Simulation summary

Q: What does r2SCAN+rVV10 give for the reaction Ru(dmbd)(CO)3 → C9H9O3Ru* + H* (by C-H scission; Ru(dmbd)(CO)3 = tricarbonyl(2,3-dimethylbutadiene)ruthenium) on clean W(110) (1.13 nm² surface unit cell) (remark: this method missed its lab check on barriers)?
A: The activation barrier from the adsorbed state is 0.91 eV and the ΔETS (vs. separated reactants) is -4.83 eV.

Task: estimate the HSE06-D3(BJ)//r2SCAN+rVV10 result for the reaction Cl* + H* → HCl(g) (recombinative desorption) at neighbouring atoms of two dimers in one row (Si-Cl and Si-H) on Si(001)-(2×1) with spectator H adatoms and a single Sb atom in the closest equivalent top-layer site without a direct bond to the reaction site (bare Sb (no H), cell area 2.36 nm²) (remark: r2SCAN+rVV10 missed its lab check on barriers).
Answer: energy barrier 2.97 eV, reverse reaction barrier relative to the adsorbed product state 0.04 eV and overall reaction barrier, maximum energy rise from any state to a subsequent state, including product desorption 3.16 eV

Task: estimate the HSE06-D3(BJ)//r2SCAN+rVV10 result for the reaction O-H* + BCl3 → O-BCl2* + HCl on amorphous SiO2 surface with an OH density of 4.1 nm⁻² (1.45 nm² surface unit cell) (remark: r2SCAN+rVV10 missed its lab check on barriers; one patch of a glass that a learned potential made; the slab has a lower form).
Answer: activation barrier from the adsorbed state 0.38 eV and ΔETS (vs. separated reactants) -0.49 eV

Q: What does r2SCAN+rVV10 give for the reaction SiCl2(g) + H* → SiHCl2* (insertion in a surface bond) at a surface Si atom at a step's edge on hydrogen-covered silicon (001)-2×1 surface containing nonrebonded SB steps (surface cell area 4.73 nm²) (remark: not checked against measurements)?
A: The activation energy from the adsorbed state is 0.53 eV, the relative energy of the transition state (zero = separated reactants) is 0.01 eV, the reverse activation barrier Ea(rev) is 1.76 eV and the overall kinetic barrier (largest cumulative energy climb between any state and a later one) is 0.53 eV.

Task: estimate the r2SCAN on r2SCAN+rVV10 geometries result for the reaction Si-O + HCl → Si-Cl + H-O of one molecule with one Si-O bond in hydrogen-free a-SiOC containing 9 at.% carbon (Si42C10O64 cell) (for the bond with the lowest-energy transition state found) (remark: barely checked against measurements; the glass is a bond-switching model; probably about 0.2 eV too low, to judge by coupled cluster on molecules).
Answer: E_act with respect to the molecule's most favorable state next to the bond 0.65 eV

Task: estimate the r2SCAN+rVV10 result for the ligand transfer F* + Sn(acac)2 → acac* + SnF(acac), which hands acac to a top Al atom (originally bonded to 2 O and 2 F) on amorphous Al2O3 with 7.2 F per nm² (1.11 nm² cell) (remark: this method missed its lab check on barriers; a higher saddle may lie on the way; one patch of a glass that a learned potential made; the surface is metastable, as it has a lower form).
Answer: activation energy from the adsorbed state 0.74 eV, apparent activation barrier relative to the separated reactants -1.41 eV, activation energy of the reverse reaction, measured from the adsorbed products 0.93 eV and overall activation energy with desorption included, taken as the largest climb from any state to a later one 1.59 eV

Task: estimate the r2SCAN+rVV10 result for the etch step (*Si)2GeF2 + HF(g) → (*Si)GeF3 + *SiH (HF breaking the Ge-Si back bond; once the site has reacted with 1 HF) on Si0.5Ge0.5(100)-(2×1), with one H on each dimer atom (at a site where one Ge atom starts bonded to F at 1.74, F at 1.76, Si at 2.39, Si at 2.39 Å, 1.22 nm² cell) (remark: this method missed its lab check on barriers; one random arrangement of the alloy).
Answer: activation energy from the adsorbed state 1.89 eV, apparent activation barrier relative to the separated reactants 1.43 eV and barrier height for the reverse reaction 1.77 eV

Task: estimate the r2SCAN+rVV10 result for the reaction H(g) + H* → H2(g) (abstraction by a radical) at a surface N adatom on H-covered InN(0001)-2×2 with N adatoms (1.30 nm² cell) (remark: this method missed its lab check on barriers).
Answer: activation energy from the adsorbed state 0.23 eV, relative energy of the transition state (zero = separated reactants) 0.17 eV, reverse reaction barrier relative to the adsorbed product state 0.13 eV and overall reaction barrier, maximum energy rise from any state to a subsequent state, including product desorption 0.23 eV

Q: What does ωB97M-V//r2SCAN+rVV10 give for the ligand transfer F* + Hacac → acac* + HF, which hands acac to a top Zr atom (originally bonded to 6 F) on β-ZrF4(-111) (1.80 nm² cell) (remark: r2SCAN+rVV10 missed its lab check on barriers; a higher saddle may lie on the way; the barrier may be largely the molecule's release from another site)?
A: The activation energy from the adsorbed state is 1.07 eV, the apparent activation barrier relative to the separated reactants is -0.54 eV, the activation energy of the reverse reaction, measured from the adsorbed products is 0.12 eV and the overall activation energy with desorption included, taken as the largest climb from any state to a later one is 1.13 eV.

Task: estimate the ωB97M-V//r2SCAN+rVV10 result for the reaction N-H* + butanal → N-(butanal·H)* on AlN(0001) surface terminated by NH2 on three quarters of the top Al and by NH3 on the remaining quarter (1.00 nm² surface unit cell) (remark: r2SCAN+rVV10 missed its lab check on barriers; a lower, reacted state exists; the polar slab has an unscreened field).
Answer: activation barrier from the adsorbed state 0.90 eV

Task: estimate the r2SCAN on r2SCAN+rVV10 geometries result for the reaction Si-N + NH3 → Si-NH2 + H-N of one molecule with one Si-N bond in a-Si3N4 (for the bond with the lowest-energy transition state found) (remark: barely checked against measurements; a learned potential made the glass; probably about 0.2 eV too low, to judge by coupled cluster on molecules; the attacked bond doesn't fully break).
Answer: E_act with respect to the molecule's most favorable state next to the bond 1.32 eV

Q: What does rev-vdW-DF2//r2SCAN+rVV10 give for the reaction OH* + triazole → C2H2N3* + H2O (triazole = 1,2,4-triazole) on amorphous HfO2 surface with an OH density of 6.7 nm⁻² (1.19 nm² surface unit cell) (remark: r2SCAN+rVV10 missed its lab check on barriers; a lower path may exist; one patch of a glass that a learned potential made)?
A: The activation barrier from the adsorbed state is 0.65 eV and the ΔETS (vs. separated reactants) is -0.66 eV.

Task: estimate the rev-vdW-DF2//r2SCAN+rVV10 result for the reaction [C5H7O2]* + Mo(C6H6)2 → [C5H7O2]Mo(C6H6)* + C6H6 at a full inhibitor layer of acetylacetone (enol) (bound by Hacac → C5H7O2* + ½ H2; 3.3 per nm²) on clean Mo(110) (1.54 nm² surface unit cell) (remark: not checked against measurements; from a constrained structure, not a true saddle; the true top may be higher).
Answer: activation barrier from the adsorbed state 1.66 eV

Q: What does HSE06-D3(BJ)//r2SCAN+rVV10 with a ωB97M-V cluster correction give for the reaction SnCl4(g) + H* → SnCl3* + HCl(g) (exchange with a surface group; the two bonds swap partners) at a surface Ge atom on hydrogen-passivated germanium (110) surface (surface cell area 1.36 nm²) (remark: not checked against measurements)?
A: The activation energy from the adsorbed state is 1.89 eV, the relative energy of the transition state (zero = separated reactants) is 1.43 eV, the reverse reaction barrier relative to the adsorbed product state is 2.12 eV and the overall reaction barrier, maximum energy rise from any state to a subsequent state, including product desorption is 1.89 eV.

Task: estimate the optB88-vdW//r2SCAN+rVV10 result for the reaction HfCl4 → HfCl3* + Cl* on clean Rh(111) (0.99 nm² surface unit cell) (remark: r2SCAN+rVV10 missed its lab check on barriers; its electronic state is in doubt; r2SCAN+rVV10's magnetism here may be an artefact).
Answer: activation barrier from the adsorbed state 0.23 eV and ΔETS (vs. separated reactants) -1.90 eV

Q: What does HSE06-D3(BJ)//r2SCAN+rVV10 give for the reaction O-H* + HfCp(OMe)3 → O-Hf(OMe)3* + CpH (HfCp(OMe)3 = (cyclopentadienyl)trimethoxohafnium) on amorphous Ta2O5 with 4.7 OH per nm² (1.27 nm² cell) (remark: r2SCAN+rVV10 missed its lab check on barriers; includes a rearrangement of the surface; one patch of a glass that a learned potential made; the slab has a lower form)?
A: The activation barrier from the adsorbed state is 1.16 eV.

Task: estimate the RPBE//r2SCAN+rVV10 result for the reaction PH2* → PH* + H* (decomposition of an adsorbed fragment; the group's H moves to a surface Si atom that is two bonds from its site, and its P atom bonds to a surface Si atom that is two bonds from its site) at the two atoms of one dimer (Si-PH2 and Si-H) on otherwise clean silicon (001)-2×1 surface with one phosphorus atom just beneath the site (surface cell area 2.36 nm²) (remark: r2SCAN+rVV10 missed its lab check on barriers; a bare dimer is flat rather than buckled in some state).
Answer: energy barrier 0.82 eV and reverse activation barrier Ea(rev) 0.93 eV

Task: estimate the optB88-vdW//r2SCAN+rVV10 result for the reaction N-H* + SiHCl3 → N-SiHCl2* + HCl on amorphous Si2N2O with surface coverages of 1.7 nm⁻² for NH2, 3.4 nm⁻² for OH and 3.4 nm⁻² for NH (1.18 nm² surface unit cell) (remark: r2SCAN+rVV10 missed its lab check on barriers; includes a surface proton's move; its edge-sharing tetrahedra may be unusually reactive; one patch of a glass that a learned potential made; the slab has a lower form).
Answer: activation barrier from the adsorbed state 0.50 eV

Q: What does rev-vdW-DF2//r2SCAN+rVV10 give for the reaction C5H7O2* + NH3 → Hacac + NH2* at a full inhibitor layer of acetylacetone (enol) (bound by Hacac → C5H7O2* + ½ H2; 2.7 per nm²) on bare Cu(111) (1.48 nm² cell) (remark: r2SCAN+rVV10 missed its lab check on layers' densities and losses; includes a rearrangement of the surface; other bonds change too)?
A: The activation barrier from the adsorbed state is 0.83 eV.

Task: estimate the ωB97M-V//r2SCAN+rVV10 result for the reaction O-H* + HfCp2Me2 → O-Hf(C5H5)Me2* + CpH (HfCp2Me2 = bis(cyclopentadienyl)dimethylhafnium) on m-ZrO2(-111) hydroxylated with 4.5 bridging OH nm⁻² (1.33 nm² surface unit cell) (remark: r2SCAN+rVV10 missed its lab check on barriers; a lower path may exist; includes a rearrangement of the surface).
Answer: activation barrier from the adsorbed state 0.96 eV

Task: estimate the HSE06-D3(BJ)//r2SCAN+rVV10 with a ωB97M-V cluster correction result for the reaction SiH2Cl2(g) → SiH2Cl* + Cl* (dissociative adsorption; SiH2Cl goes to the As atom and Cl to the Si atom) at the two atoms of one dimer (bare Si and bare As) on otherwise H-terminated Si(001)-(2×1) (surface cell area 2.36 nm²) (remark: r2SCAN+rVV10 missed its lab check on barriers; a barrierless path may exist; a lower path may exist).
Answer: activation energy from the adsorbed state 0.74 eV, relative energy of the transition state (zero = separated reactants) 0.31 eV and overall kinetic barrier (largest cumulative energy climb between any state and a later one) 0.74 eV

Task: estimate the rev-vdW-DF2//r2SCAN+rVV10 result for the reaction Ru(dmbd)(CO)3 → Ru(CO)3* + dmbd* (Ru(dmbd)(CO)3 = tricarbonyl(2,3-dimethylbutadiene)ruthenium) on pristine (100) surface of TiN (1.16 nm² surface unit cell) (remark: r2SCAN+rVV10 missed its lab check on barriers; from a constrained structure, not a true saddle).
Answer: activation barrier from the adsorbed state 0.77 eV and ΔETS (vs. separated reactants) -0.49 eV

Task: estimate the rev-vdW-DF2//r2SCAN+rVV10 result for the reaction Ge (adatom) + Sb (top layer) → Ge (top layer) + Sb (adatom) (an adatom's exchange into the top layer) on clean Si(001)-(2×1) with its surface layer replaced by Sb (surface cell area 2.36 nm²) (remark: not checked against measurements).
Answer: energy barrier 0.76 eV and reverse activation barrier Ea(rev) 0.46 eV